DFT results

r2SCAN predicts that an O atom (bonded to 1 Ga and 2 Zn; 2.82 Å from the defect) at interstitial H (charge -1; as a hydroxyl; nearest metals Zn at 2.4 Å, Zn at 2.5 Å, In at 2.7 Å, Zn at 2.8 Å and Zn at 3.3 Å) in amorphous In-Ga-Zn oxide (In:Ga:Zn = 1:1:2) (remark: not checked against measurements; a learned potential made the glass; metals trap two of the electrons, and in HSE06 such forms are almost never as stable as charge +1; includes a lasting rearrangement of the glass; without the cell's charged background, about 0.2 eV higher per unit of positive charge; with the core hole its sign may differ) has an initial-state O 1s binding-energy shift (relative to its element's mean in the defect-free film) of -0.01 eV and an initial-state O 1s binding-energy shift (relative to the same atom without the defect) of 0.35 eV.
r2SCAN gives an O atom (bonded to 3 In and 1 Zn; 3.79 Å from the defect) at an O vacancy holding two H (charge +2; as one H on metal and a hydroxyl; the missing O was bonded to 4 In; nearest metals In at 2.1 Å, In at 2.2 Å, In at 2.3 Å, In at 2.3 Å and In at 3.4 Å) in amorphous mixed oxide of indium, gallium and zinc in the atomic proportions 10:1:1 (remark: not checked against measurements; a learned potential made the glass; without the cell's charged background, about 0.2 eV higher per unit of positive charge; with the core hole its sign may differ) an initial-state O 1s binding-energy shift (relative to its element's mean in the defect-free film) of -0.24 eV and an initial-state O 1s binding-energy shift (relative to the same atom without the defect) of -0.02 eV.
r2SCAN gives an O atom (bonded to 1 In, 1 Ga and 1 Zn; 2.74 Å from the defect) at an O vacancy (charge +2; the missing O was bonded to 1 In, 2 Ga and 1 Zn; nearest metals Ga at 1.9 Å, Ga at 2.2 Å, Zn at 2.3 Å, In at 2.7 Å and Ga at 3.0 Å) in amorphous mixed oxide of indium, gallium and zinc in the atomic proportions 2:3:1 (remark: not checked against measurements; a learned potential made the glass; without the cell's charged background, about 0.2 eV higher per unit of positive charge; with the core hole its sign may differ) an initial-state O 1s binding-energy shift (relative to its element's mean in the defect-free film) of 0.03 eV and an initial-state O 1s binding-energy shift (relative to the same atom without the defect) of 0.35 eV.
r2SCAN gives an O atom (bonded to 4 In; 2.60 Å from the defect) at an O vacancy holding one H (charge +1; as H on metal; the missing O was bonded to 3 In and 1 Zn; nearest metals Zn at 2.2 Å, In at 2.2 Å, In at 2.3 Å, In at 2.3 Å and Zn at 3.4 Å) in amorphous indium zinc oxide with an atomic In:Zn ratio of 2:1 (remark: not checked against measurements; a learned potential made the glass; without the cell's charged background, about 0.2 eV higher per unit of positive charge; with the core hole its sign may differ) an initial-state O 1s binding-energy shift (relative to its element's mean in the defect-free film) of -0.08 eV and an initial-state O 1s binding-energy shift (relative to the same atom without the defect) of -0.23 eV.
r2SCAN gives an O atom (bonded to 3 In and 1 Zn; 3.65 Å from the defect) at an O vacancy (charge +2; the missing O was bonded to 1 In and 2 Zn; nearest metals Zn at 2.2 Å, In at 2.6 Å, Zn at 2.9 Å, Zn at 3.2 Å and In at 3.2 Å) in amorphous mixed oxide of indium, gallium and zinc in the atomic proportions 3:1:2 (remark: not checked against measurements; a learned potential made the glass; without the cell's charged background, about 0.2 eV higher per unit of positive charge; with the core hole its sign may differ) an initial-state O 1s binding-energy shift (relative to its element's mean in the defect-free film) of -0.19 eV and an initial-state O 1s binding-energy shift (relative to the same atom without the defect) of -0.11 eV.
r2SCAN gives an O atom (bonded to 1 In, 1 Ga and 1 Zn; to 1 In, 1 Ga and 2 Zn without the defect; 3.64 Å from the defect) at interstitial H (charge -1; as a hydroxyl; nearest metals Ga at 2.6 Å, Zn at 2.6 Å, Zn at 2.7 Å, In at 3.0 Å and Ga at 3.2 Å) in InGaZnO₄ (amorphous) (remark: not checked against measurements; a learned potential made the glass; it may ionize in a larger cell; metals trap two of the electrons, and in HSE06 such forms are almost never as stable as charge +1; includes a lasting rearrangement of the glass; without the cell's charged background, about 0.2 eV higher per unit of positive charge; with the core hole its sign may differ) an initial-state O 1s binding-energy shift (relative to its element's mean in the defect-free film) of -0.56 eV and an initial-state O 1s binding-energy shift (relative to the same atom without the defect) of -0.75 eV.
r2SCAN gives an O atom (bonded to 4 In; 3.70 Å from the defect) at interstitial H (charge +1; as a hydroxyl; nearest metals Zn at 2.4 Å, Zn at 2.6 Å, In at 2.6 Å, In at 2.8 Å and In at 3.0 Å) in amorphous indium zinc oxide with an atomic In:Zn ratio of 1:1 (remark: not checked against measurements; a learned potential made the glass; without the cell's charged background, about 0.2 eV higher per unit of positive charge; with the core hole its sign may differ) an initial-state O 1s binding-energy shift (relative to its element's mean in the defect-free film) of 0.69 eV and an initial-state O 1s binding-energy shift (relative to the same atom without the defect) of 0.12 eV.
r2SCAN gives an O atom (neighbours Ga at 1.90 Å (which has 3 O), Ga at 1.90 Å (4 O), Zn at 2.01 Å (4 O); 2.37 Å from the defect) at an O vacancy (charge 0; the missing O was bonded to 1 Ga and 3 Zn; nearest metals Zn at 2.1 Å, Zn at 2.1 Å, Zn at 2.5 Å, Ga at 2.6 Å and Ga at 3.1 Å) in amorphous mixed oxide of indium, gallium and zinc in the atomic proportions 1:3:6 (remark: not checked against measurements; a learned potential made the glass; with the core hole its sign may differ) an initial-state O 1s binding-energy shift (relative to its element's mean in the defect-free film) of 0.56 eV and an initial-state O 1s binding-energy shift (relative to the same atom without the defect) of 0.59 eV.
r2SCAN gives an O atom (bonded to 3 In and 1 Zn; 3.29 Å from the defect) at interstitial H (charge -1; as a hydroxyl; nearest metals Ga at 2.4 Å, In at 2.6 Å, In at 2.6 Å, In at 2.6 Å and In at 2.9 Å) in amorphous mixed oxide of indium, gallium and zinc in the atomic proportions 2:2:1 (remark: not checked against measurements; a learned potential made the glass; it may ionize in a larger cell; metals trap two of the electrons, and in HSE06 such forms are almost never as stable as charge +1; without the cell's charged background, about 0.2 eV higher per unit of positive charge; with the core hole its sign may differ) an initial-state O 1s binding-energy shift (relative to its element's mean in the defect-free film) of -0.50 eV and an initial-state O 1s binding-energy shift (relative to the same atom without the defect) of -0.03 eV.
r2SCAN gives an O atom (bonded to 2 In and 2 Zn; 3.08 Å from the defect) at interstitial H (charge -1; as H on metal; nearest metals In at 1.8 Å, In at 2.1 Å, Zn at 2.3 Å, In at 3.2 Å and In at 3.3 Å) in amorphous mixed oxide of indium, gallium and zinc in the atomic proportions 5:1:3 (remark: not checked against measurements; a learned potential made the glass; usually not the lowest form at this charge; includes a lasting rearrangement of the glass; without the cell's charged background, about 0.2 eV higher per unit of positive charge; with the core hole its sign may differ) an initial-state O 1s binding-energy shift (relative to its element's mean in the defect-free film) of -0.15 eV and an initial-state O 1s binding-energy shift (relative to the same atom without the defect) of 0.06 eV.
r2SCAN gives an O atom (bonded to 2 In and 1 Ga; 3.82 Å from the defect) at an O vacancy holding one H (charge -1; as H on metal; the missing O was bonded to 1 In and 2 Ga; nearest metals Ga at 1.9 Å, In at 2.5 Å, Ga at 2.7 Å, In at 3.0 Å and In at 3.6 Å) in amorphous mixed oxide of indium, gallium and zinc in the atomic proportions 1:2:1 (remark: not checked against measurements; a learned potential made the glass; metals trap two of the electrons, and in HSE06 such forms are almost never as stable as charge +1; includes a lasting rearrangement of the glass; without the cell's charged background, about 0.2 eV higher per unit of positive charge; with the core hole its sign may differ) an initial-state O 1s binding-energy shift (relative to its element's mean in the defect-free film) of -0.35 eV and an initial-state O 1s binding-energy shift (relative to the same atom without the defect) of 0.03 eV.
r2SCAN gives an O atom (bonded to 1 In and 2 Ga; 3.88 Å from the defect) at an O vacancy (charge +2; the missing O was bonded to 1 In, 1 Ga and 1 Zn; nearest metals Zn at 1.7 Å, Ga at 2.0 Å, In at 2.3 Å, Ga at 2.6 Å and Ga at 2.8 Å) in amorphous mixed oxide of indium, gallium and zinc in the atomic proportions 1:3:2 (remark: not checked against measurements; a learned potential made the glass; without the cell's charged background, about 0.2 eV higher per unit of positive charge; with the core hole its sign may differ) an initial-state O 1s binding-energy shift (relative to its element's mean in the defect-free film) of 0.71 eV and an initial-state O 1s binding-energy shift (relative to the same atom without the defect) of 0.36 eV.